(110) Sc₅MnCu₄ surface (No. 123), 6.7 Å thick by HISS (remark: doubtful) => spin polarisation near the Fermi level 2.14 %
BaCaZn, (110) film, about 11 Å thick, with Eu for the outermost Ba by GGA-PBEsol => spin polarisation near the Fermi level 9.37 %, largest spin moment on one atom 6.952 μB
Sr₂ScTiO₆ (No. 12), neutral O self-interstitial, 30-site supercell by r2SCAN meta-GGA => spin polarisation near the Fermi level -18.52 %, largest spin moment on one atom 0.085 μB
(110) MnCoPtAl surface (No. 216), 6.3 Å thick by r2SCAN meta-GGA (remark: doubtful) => spin polarisation near the Fermi level -13.26 %
Co2Te2ClBr (Pmm2), neutral Te-on-Co antisite (next to 2 Br and 4 Te), 24-atom cell by r2SCAN+rVV10 => spin polarisation near the Fermi level -7.92 %, largest spin moment on one atom 0.491 μB
V5S8 (C2/m), In substituting for V (site 3 of 3), 1 in 10 by optB88-vdW => spin polarisation near the Fermi level 56.65 %, net spin moment of the cell 15.2 μB, largest spin moment on one atom 1.986 μB
(100) KMnTe₂ surface (No. 119), 6.4 Å thick by r2SCAN meta-GGA (remark: doubtful) => spin polarisation near the Fermi level 99.74 %
CmPd₃, thin (111)-oriented layer, ~7 Å thick, outermost Cm replaced by Pb by r2SCAN meta-GGA => spin polarisation near the Fermi level 1.50 %, largest spin moment on one atom 6.510 μB
(112̄0) Eu₂O₂S surface (No. 164), 3.8 Å thick by r2SCAN meta-GGA => spin polarisation near the Fermi level 100 %, largest spin moment on one atom 6.013 μB
Ta5Mn4Fe (P4/mmm), (110) surface, 4.3 Å film by HISS (remark: doubtful) => spin polarisation near the Fermi level -25.38 %
L12 MnPt3 (Pm-3m), Fe substituting for Mn, 1 in 8 by HSE06 hybrid DFT => spin polarisation near the Fermi level 10.44 %, net spin moment of the cell 40.12 μB, largest spin moment on one atom 4.316 μB
lithium hexachloroiridate(IV) (Li₂IrCl₆) (No. 148), atomically thin sheet, 1 layer thick by vdW-DF (remark: doubtful: the smearing may have much effect on the result) => spin polarisation near the Fermi level -66.55 %, largest spin moment on one atom 0.484 μB
CoPdO3 (R-3), neutral Co-on-Pd antisite, 40-atom cell by HSE06 hybrid DFT => spin polarisation near the Fermi level 31.21 %, largest spin moment on one atom 2.645 μB
Co3Ag (P-6m2), Mg substituting for Ag, 1 in 9 by r2SCAN+rVV10 => spin polarisation near the Fermi level -68.31 %
NbFeNiGa (No. 119), neutral Fe antisite on the Nb site, 32-site supercell by r2SCAN meta-GGA => spin polarisation near the Fermi level -9.25 %, largest spin moment on one atom 2.792 μB
Ba₂EuCu₆Al₃ (No. 12) by HSE06 hybrid DFT => spin polarisation near the Fermi level -1.95 %, largest spin moment on one atom 6.987 μB, energy of mixing from BaCu2Al and EuCu2Al in the R-3m structure 5.252 meV/atom
tricobalt tellurate (Co₃TeO₆) (No. 146), substitutional Sr on the Co site (site 3 of 3), substituted fraction x = 1/12 by GGA-PBEsol (remark: not the ground state; doubtful) => spin polarisation near the Fermi level -76.72 %, net spin moment of the cell 33.03 μB, largest spin moment on one atom 2.559 μB
CrRh₂Sn (No. 139), neutral Sn vacancy defect, 32-site supercell by GGA-PBEsol => spin polarisation near the Fermi level -5.49 %, net spin moment of the cell 0.709 μB, largest spin moment on one atom 2.671 μB
(110) Sc₃Co₂Pd surface (No. 123), 6.7 Å thick by HSE06 hybrid DFT => spin polarisation near the Fermi level 25.99 %, largest spin moment on one atom 1.714 μB
GdTe3, Br substituting for Te (6-fold site) in a sheet, 1 in 24 by HISS (remark: doubtful) => spin polarisation near the Fermi level 3.75 %
(101̄1) U₂PN₂ surface (No. 164), 11.6 Å thick by GGA-PBEsol => spin polarisation near the Fermi level 56.03 %
RuCo₂NiAl₄ (No. 123), substitutional Mn on the Ru site, substituted fraction x = 1/4 by r2SCAN meta-GGA => spin polarisation near the Fermi level 10.07 %, net spin moment of the cell 7.684 μB, largest spin moment on one atom 3.049 μB
AuCr₄GaS₈ (No. 216), substitutional Co on the Au site, substituted fraction x = 1/4 by HSE06 hybrid DFT (remark: not the ground state; doubtful) => spin polarisation near the Fermi level -29.39 %
(110) Fe₂PtPdNi₂ surface (No. 123), 5.6 Å thick by HSE06 hybrid DFT (remark: doubtful) => spin polarisation near the Fermi level -29.83 %